Simulation summary

crystal	space group	system	theory	remark	result
a-SiO2 with 4.1 surface OH sites per nm²	-	etch step (*O)SiF3 + CHF3(g) → *OCHF2 + SiF4(g) (CHF3 breaking the last Si-O back bond; once the site has reacted with 2 HF), four-coordinate Si site, Si-F = 1.56/1.57/1.57 Å and Si-O = 1.60 Å in the initial state, 1.60 Å bond dissociates, 1.45 nm² periodic cell	r²SCAN+rVV10	not checked against measurements; a better way to the gas may need less; one patch of a glass that a learned potential made; one site of one small amorphous model; the surface is metastable, as it has a lower form	energy required to desorb the volatile reaction product 0.39 eV
Al(CH3)3(a) → Al(CH3)2(a) + CH3(a) on Al-terminated RuAl(100) with 11.2 adsorbed CO per nm²	-	simulation cell of 1.07 nm² in the surface plane	RPBE//rev-vdW-DF2	the surface itself rearranges; the layer rearranges into a higher form than its reference, and a lower one may exist; the path may rise further; only an estimate, as no saddle converged	saddle-point energy with respect to the gaseous reactant 6.82 eV
substitutional Co on Si sites at the (112)[1-10] symmetric tilt grain boundary of C11b-WSi2	-	solute coverage of one atom per 0.82 nm²	PBEsol	not checked against measurements	Δ(2γ_int) per solute atom in the Rice-Wang model, solute in the as-cleaved position (negative = embrittling) 0.74 eV
gaseous TaI2	-	name: tantalum diiodide	G0W0@ωB97X-D3(BJ)//ωB97X-D3(BJ)	not checked against measurements; a ground state's spin is unsure	E_B of occupied level 7 (numbered from the HOMO, degenerate levels grouped) 21.0 eV
tetragonal SrTiO3(001) with a TiO2 top layer, initially bare, after 0.8 HBr per nm² are adsorbed	-	lateral cell area of 1.21 nm²	r²SCAN+rVV10	-	mean net atomic charge (Bader) before modification, surface Ti that gains 1 added Br neighbors 2.29 e; mean net atomic charge (Bader) after modification, surface Ti with 1 added Br neighbors 2.28 e; pre-modification average Ti–O back-bond distance (bonds that remain unbroken) at surface Ti sites that bind 1 added Br 1.929 angstrom; post-modification average Ti–O back-bond distance (unbroken bonds) at surface Ti sites with 1 added Br 2.012 angstrom
RuSi	Pm-3m, #221	vacancy-mediated Cr diffusion, on the Si sublattice, in a pair with one Si vacancy	r2SCAN	-	Bader charge of Cr in the lowest-energy configuration 0.95 e; magnetic moment of the chromium atom in the minimum-energy configuration 2.43 μB; relaxation volume in the lowest-energy state -4.9 Å3; closest Cr-Ru contact in the lowest-energy structure 2.55 angstrom; closest Cr-Si contact in the lowest-energy structure 2.86 angstrom
(111) face of bare iridium	-	ordered monolayer of the amine C18H39N (R-NH2 → RNH2*, R = octadecyl)	BEEF-vdW on rev-vdW-DF2 geometries	not checked against measurements; a thicker slab probably binds a little more strongly; a small difference, which magnifies errors	reaction energy per additional molecule as coverage goes from 3.93 to 4.49 nm⁻² (negative if favourable) -1.0 eV; reaction energy per additional molecule as coverage goes from 4.49 to 5.24 nm⁻² (negative if favourable) -2.4 eV
reaction Rh(EtCp)(cod)* → Rh(cod)* + (EtCp)* on Rh(111) precovered with 5.7 CO per nm²	-	1.57 nm² cell, cod: 1,5-cyclooctadiene	harmonic transition-state theory on optB88-vdW//rev-vdW-DF2	the same calculation in rev-vdW-DF2 missed its lab check on clean surfaces' barriers; the saddle is mainly another motion than the bond's breaking; may be too fast, as any rise to the separated fragments isn't counted	log10 k_f(200 °C) in s⁻¹ 9.2; log10 k_f(300 °C) in s⁻¹ 9.7; log10 k_f(400 °C) in s⁻¹ 10.1
TiSi2	Fddd, #70	point defect Y_Si, chemical potentials bounded by the elemental phases or spontaneous vacancy formation, competing compounds not considered	PBEsol on r²SCAN geometries	not checked against measurements	defect formation energy of dissolved Y, Ti-rich chemical potentials, bulk Y reference 1.46 eV; defect formation energy of dissolved Y, Si-rich chemical potentials, bulk Y reference 2.47 eV
gaseous P(NH2)(NHtBu)2	-	name: aminobis(tert-butylamino)phosphine	G0W0@ωB97X-D3(BJ)//ωB97X-D3(BJ)	not checked against measurements	E_B of occupied level 21 (numbered from the HOMO, degenerate levels grouped) 22.3 eV; E_B of occupied level 22 (numbered from the HOMO, degenerate levels grouped) 24.2 eV; E_B of occupied level 23 (numbered from the HOMO, degenerate levels grouped) 26.6 eV; E_B of occupied level 24 (numbered from the HOMO, degenerate levels grouped) 27.3 eV; E_B of occupied level 25 (numbered from the HOMO, degenerate levels grouped) 28.1 eV
BeTe	F-43m, #216	cleavage along the (100) plane, complementary Be- and Te-terminated surfaces, initial interplanar distance 1.42 Å at the cleavage plane	PBEsol on rescaled r²SCAN geometries	not checked against measurements	maximum traction under rigid separation (estimated at the r2SCAN peak-traction opening) 22.7 GPa
gas-phase ion-pair formation e⁻ + ZrH(NHMe)3 → Zr(NHMe)3⁺ + H⁻ + e⁻	-	-	CCSD(T)//ωB97X-D3(BJ)	not checked against measurements	thermodynamic threshold (T = 0 K) 7.86 eV
HfF4(-111) facet	-	reaction HfH2* + 2 F* → Hf vacancy + HfH2F2(g) at a top Hf atom (originally bonded to 6 F), lateral cell area of 1.78 nm²	rev-vdW-DF2//r²SCAN+rVV10	not checked against measurements	ΔE_des of the etch product 2.70 eV
clean (0001) surface of ruthenium	-	band of the symmetric Si-C stretch of CH3 bonded to Ru and Si (one mode per cell) at the reacting site before the step Cl* + SiMe3* → SiMe3Cl (earlier: SiMe3Cl dissociates at its bond to Cl), lateral cell size 1.0 nm²	r²SCAN+rVV10	such values missed their lab check in r2SCAN+rVV10	ν̃_harm 577 1/cm; harmonic frequency ω of the deuterated analog (D for H) 539 1/cm
post-reactive complex for WH2F4 + AlH3 → WH3F3 + AlH2F (ligand exchange, gas phase)	-	spin-zero state	ωB97X-D3(BJ)	-	W–F distance (bond broken in the reaction) 2.15 angstrom; MBO(W–F) for the bond broken during the reaction 0.31; Al–H distance (bond broken in the reaction) 4.25 angstrom; MBO(Al–H) for the bond broken during the reaction 0.00; distance between the W and H atoms that become bonded in the reaction 1.68 angstrom; Mayer bond order of the W–H bond formed in the reaction 0.93
zircon (ZrSiO4)	-	vanadium at the Zr position	HSE06	this method missed its lab check	most positive stable charge 1 e; minimum stable charge state -2 e
AlN	-	(Zr_Al–H_i) defect complex, charge +1, spin 1/2, about Cs symmetry, nucleus: N with 3 Al at 1.90 to 1.92 Å and 1 Zr at 2.09 Å, 2.19 Å from the atom with the most spin	r²SCAN on HSE06 geometries	this charge is never the stable one; in a test radical the isotropic part was over 25% off the all-electron value	isotropic hyperfine parameter A_iso of ¹⁴N 8.02 MHz; ¹⁴N dipolar HFCC A_dip (A∥ = A_iso + 2A_dip) 2.98 MHz
pristine Si(100) in the p(2×2) asymmetric-dimer structure	-	one impact of a neutral 12 eV H atom, normal impact, in-plane distance from the aim point 1.79 Å for outermost-layer Si and 0.84 Å for Si at depth 1.4 Å, sample at 0 K, depths referenced to the topmost host atom, negative outward	r²SCAN molecular dynamics	one trajectory, not a mean	nearest-neighbor distance of the projectile at t = 7.4 fs 1.07 angstrom; nearest-neighbor distance of the projectile at t = 8 fs 1.13 angstrom; nearest-neighbor distance of the projectile at t = 17.2 fs 1.93 angstrom; nearest-neighbor distance of the projectile at t = 26.5 fs 1.50 angstrom; nearest-neighbor distance of the projectile at t = 34.7 fs 1.10 angstrom; nearest-neighbor distance of the projectile at t = 44.3 fs 3.08 angstrom
interstitial O in amorphous In-Zn oxide (In:Zn = 1:3)	-	at a site where it rests at charge 0 as a peroxide ion, with O bonded to Zn at 2.01 Å, Zn at 2.09 Å, In at 2.21 Å, and O bonded to Zn at 1.97 Å, In at 2.15 Å, Fermi level at the conduction band minimum, against ½O2	HISS	a learned potential made the glass; not checked against measurements, and a related check on crystals missed; a single hole may be bound too weakly; one site in one model	defect formation energy, q = -1 0.44 eV
amorphous Ga-Zn oxide (Ga:Zn = 1:2)	-	O atom (of a hydroxyl; neighbours Ga at 1.88 Å (which has 4 O), Zn at 1.99 Å (4 O); H at 0.989 Å; 0.99 Å from the defect) at interstitial H (charge +1; as a hydroxyl; nearest metals Ga at 2.4 Å, Zn at 2.4 Å, Zn at 2.4 Å, Zn at 2.7 Å and Zn at 2.9 Å), 1 eV broadening, energy scale calibrated to ZnO's measured peak	LAK with a full core hole on r²SCAN geometries	such values missed their lab check; a learned potential made the glass; includes a lasting rearrangement of the glass	oxygen K-edge XAS onset (0.25 Mb cross-section threshold) 533.95 eV; centre of gravity of the oxygen K-edge X-ray absorption spectrum over 528–548 eV 539.71 eV; E_peak of the O K-edge absorption (single peak) 538.6 eV
non-crystalline In–Ga–Zn oxide with [In]:[Ga]:[Zn] = 2:3:1	-	Ga atom (neighbours O at 1.81, 1.85 and 1.92 Å; nearest metal Zn at 3.00 Å; 2.37 Å from the defect) with the most spin in its sphere at an O vacancy holding one H (charge 0; as H on metal; the missing O was bonded to 1 In and 2 Ga; nearest metals Ga at 1.7 Å, In at 2.2 Å, Ga at 2.4 Å, Ga at 3.4 Å and Ga at 3.8 Å)	LAK on r²SCAN geometries	a learned potential made the glass; this form is never the stable one in HSE06	s-orbital spin population in the atom's PAW sphere 0.090 electrons; l = 1 projected spin population in the atom's PAW augmentation sphere 0.097 electrons; d-projected spin population within the atomic PAW sphere 0.010 electrons
GaAl3P4	P-43m	vanadium (V, which isn't a vacancy) on Al's site, an ordered alloy	HSE06	less sure for a partly filled d or f shell; this method missed its lab check	ε(0/1-) − E_v 1.96 eV; E_c − ε(0/1-) 0.34 eV
aqueous-phase attack of H2O on the oxide of SiGe (modeled by the Ge(OH)3-OSiH3 cluster) with rupture of the Ge–O bond	-	cluster-continuum, 1 added explicit waters, pure H2O, addition–elimination via an adduct	DLPNO-CCSD(T)/CBS//B3LYP-D4 plus ωB97M-V/SMD solvation	this method missed its lab check	maximum Gibbs energy rise from the reactants or any minimum to a later transition state at 25 °C 97.8 kJ/mol; log10(k_Eyring/s⁻¹) per bond at 25 °C in pure water -4.3
oxygen interstitial (O_i) in a-In-Ga-Zn-O with In:Ga:Zn = 4:1:1	-	site hosting a peroxo group at defect charge 0, one O bound to two In (2.15, 2.37 Å) and the other to three In (2.15, 2.28, 2.38 Å)	DD-PBE0	a learned potential made the glass; not checked against measurements, and a related check on crystals missed; a single hole may be bound too weakly; one site in one model; includes a lasting rearrangement of the glass	effective electron–electron correlation energy U -0.55 eV
rearranged form of bare monoclinic HfO2(001), then modified (O replaced by 2 Cl: 2.8 per nm²)	-	recoil ejection of Cl from the surface, kick along the outward normal to the Cl atom, which has 3 Cl-Hf bonds to the surface and lies 2.26 Å below the highest atom, 1.06 nm² cell at 0 K, one trajectory after a recoil of 7.568 eV	r²SCAN molecular dynamics	-	Cl rise (t = 73.26 fs) 3.55 angstrom; Cl rise (t = 89.57 fs) 4.07 angstrom; Cl rise (t = 104.3 fs) 4.51 angstrom
transition state of the gas-phase protolysis ScCp2Cl + HCOOH → Sc(HCOO)CpCl + CpH	-	on the S = 0 spin surface	ωB97X-D3(BJ)	-	r(Sc–C) for the bond being broken 2.54 angstrom; Mayer bond order for the Sc-C bond being cleaved 1.19; r(H–O) for the bond being broken 1.32 angstrom; Mayer bond order for the H-O bond being cleaved 0.38; distance between the Sc and O atoms of the bond being made 2.11 angstrom; Mayer bond order of the forming Sc-O bond 0.53
non-crystalline In–Ga–Zn oxide with [In]:[Ga]:[Zn] = 1:3:2	-	O atom (bonded to 1 In, 2 Ga and 1 Zn; 3.57 Å from the defect) at an O vacancy with one H 2.5 Å away (charge -1; as H on metal; the missing O was bonded to 2 In, 1 Ga and 1 Zn; the metals nearest to the vacant site are In at 1.8 Å, In at 1.9 Å, Ga at 2.3 Å, Zn at 2.5 Å and Zn at 3.7 Å)	r2SCAN	such values missed their lab check; a learned potential made the glass; metals trap two of the electrons, and in HSE06 such forms are almost never as stable as charge +1; the sign means little, as η is near 1	C_Q (e²qQ/h) of ¹⁷O 2.21 MHz; quadrupole asymmetry parameter η 0.96
C	Fd-3m, #227	point defect Pd_C, charge -1, spin 3/2, about Td symmetry, nucleus: C with 4 C at 1.52 to 1.54 Å, 5.06 Å from the atom with the most spin, mean of 12 alike	r²SCAN on HSE06 geometries	in a test radical the isotropic part was over 25% off the all-electron value	¹³C isotropic hyperfine parameter a_iso 2.13 MHz; dipolar part of the ¹³C hyperfine interaction, (A∥ − A_iso)/2 0.41 MHz
bilayer of PtSSe (Se-Pt-S from the bottom) on H-MoTe2 sliding from AbA BaC to AbA CbA stacking	-	stacking sequence read from the bottom up, capital letters denote anions, lattice-matched by strain	HSE06-D3(BJ) on r²SCAN+rVV10 geometries	not checked against measurements	change in the vacuum-to-vacuum electric potential difference, top minus bottom -28.3 mV; reversible 2D polarisation P_⊥ (half the absolute change in perpendicular dipole moment per unit area) 0.125 pC/m
clean (111) surface of aluminum	-	F atom (in F3S, which has no bond to the surface; bonded to S; F-S 1.58 Å; one of 2 alike) of reacted SF6 (split into F3S (with no bond to the surface) and 3 × F (on Al)), θ = 0.91 nm⁻²	RPBE ΔSCF on r²SCAN+rVV10 geometries	not checked against measurements; other products may be lower; a charge-transfer final state, so the main line may lie higher	ΔBE(F 1s) vs. F bonded to S in SF6(g) (adsorbate-free surface work function Φ added) -4.24 eV
luzonite Ga0.75Al0.25As	P-43m, #215	point defect K_i, chemically ordered alloy, growth conditions giving the lowest formation energy, Δμ(K) = -0.83 eV with respect to elemental K	r²SCAN with HSE06 band edges	a lower state may be missing; not checked against measurements	charge-state +1 formation energy (E_F at the VB maximum) 2.54 eV; defect formation energy at mid-gap 3.37 eV
P_Si substituent at a Si dangling-bond site with three N back-bonds near the Si3N4/polar-Al0.25Ga0.75N interfaces	-	5.1 Å from the N-face Al0.25Ga0.75N (000-1) interface (interface 2) into the amorphous Si3N4	HSE06	one site in one model	net spin magnetic moment in charge state 0 0.00 μB; nearest-neighbour distance of the P atom (P–N), q = 0 1.675 angstrom; atomic charge of P in the intrinsic atomic orbital basis, charge state 0 0.98 e